[transition-state theory on RPBE with PBEsol's prefactor] stepped Cu(100) with a single Cu adatom and a close-packed step having Ru at every second edge position (remark: the same calculation in r2SCAN+rVV10 missed its lab check on barriers; the added element's arrangement is assumed): rate per path of hopping along the step's foot (25 °C) = 9.1e+07 s⁻¹, rate per path of hopping along the step's foot (100 °C) = 7.7e+08 s⁻¹, rate per path of hopping along the step's foot (250 °C) = 8.7e+09 s⁻¹, rate per path of hopping along the step's foot (400 °C) = 3.4e+10 s⁻¹
[r2SCAN + Landauer transport] zinc incorporated on the nickel sublattice at the Σ5 (310) symmetric tilt grain boundary about [001] in CsCl-type NiAl, solute coverage 1.29 atoms/nm² (remark: this method missed its lab check on pure metals' clean boundaries; may not be converged): specific resistance added to the clean boundary's = 0.019 fΩ m², specific resistance = 0.594 fΩ m², mean electron reflection probability = 37.3 %, Landauer conductance per area = 0.6277 ×10¹⁵ S/m²
[rev-vdW-DF2] SiH3(NMe2) adsorbed on Ru(0001), with a quarter layer of O in hcp hollows (2×2), coverage 0.99 per nm², reacted: split into SiC2H7N (on Ru) and 2 × H (on Ru), 2 Si-H bonds opened (remark: not checked against measurements; other products may be lower): reactive adsorption energy from the gas (negative if exothermic) = -2.84 eV
[DFT-PBEsol] tetragonal (P42/nmc) ZrO2 with La on 12.5% of the cation sites and Ta on 12.5% of the cation sites, stress-free, one quasi-random Zr24La4Ta4O64 cell (remark: the same calculation in r2SCAN+rVV10 missed its lab check; the tetragonal cell is distorted, and is tetragonal only on average): mean static permittivity (at fixed strain) = 42.9, lowest principal static permittivity (at fixed strain) = 28.0, middle principal static permittivity (at fixed strain) = 48.5, highest principal static permittivity (at fixed strain) = 52.3
[rev-vdW-DF2] CH2CNCH2 dissociation into CH2CN and CH2 on the Si-terminated (011) surface of IrSi (lattice axes b < a < c) (remark: not checked against measurements): reaction energy (each species adsorbed separately) = -0.33 eV
[PBEsol + Boltzmann transport with electron-phonon scattering] Ge1 Li1 Rh2 (space group Fm-3m) (remark: the same calculation in r2SCAN missed its lab check on Hall coefficients for a constant mean free path): ordinary weak-field Hall coefficient at 295 K (negative if electron-like) = 2.91 ×10⁻¹⁰ m³/C, phonon-limited Hall mobility at 295 K = 87 cm²/(V s)
[DFT-r2SCAN] a C dangling bond (backed by three Si, a C adatom over a second-layer C) with added H near the interface of SiO2 on the polar faces of 4H-SiC (model 2), 0.4 Å into the amorphous SiO2 from interface 1, the Si face, (0001), of 4H-SiC against SiO2 (remark: one site in one model; a lower structure may be missing; the defect moves or rebonds away from this site; the same calculation in HSE06 missed its lab check): binding energy (positive if bound) relative to interstitial H 7.2 Å into the 4H-SiC (Fermi level at the VBM of 4H-SiC) = 1.81 eV
[r2SCAN on HSE06 geometries] ordered Hf0.5Zr0.5O2 (space group Pc), Cu dopant on a Hf site, polar orthorhombic phase, Hf and Zr in alternate (001) planes, charge 0, spin 3/2, about C1 symmetry, nucleus: Cu with 6 O at 1.96 to 2.17 Å, part of the defect and with the most spin (remark: transition-metal guests' couplings missed their lab check; a lower, rearranged state exists; much of the isotropic part may be the PAW potential's error; the orbital term is left out, and may be large): isotropic ⁶³Cu hyperfine coupling a = -178 MHz